Computed values

thermal ALD of Ni on Ni(111) from Ni(EtCp)2, then H2O2, doses: 10 Pa for 2 s then 100 Pa for 10 s, with 5 s purges by a mean-field microkinetic model on optB88-vdW//rev-vdW-DF2 (worse than guessing on published processes) (remark: this model missed its lab check; the model has no sink for the precursor's carbon, so any that stays limits growth; no sign that the precursor is stable) -> highest temperature of the ALD window (scanned from 50 to 400 °C) 400 °C
thermally activated ALD of Ir on iridium (211) with an Ir(hexafluoroacetylacetonato)(CO)2 half-cycle followed by the HCOOH half-cycle, doses: 10 Pa for 2 s then 100 Pa for 10 s, with 5 s purges, hfac: hexafluoroacetylacetonate by a mean-field microkinetic model on r2SCAN+rVV10//rev-vdW-DF2 (worse than guessing on published processes) (remark: this model missed its lab check; every site acts as a step edge in the model; the precursor already loosens a ligand as it lands; the model has no sink for the precursor's carbon, so any that stays limits growth; no sign that the precursor is stable) -> highest temperature of the ALD window (scanned from 50 to 400 °C) 400 °C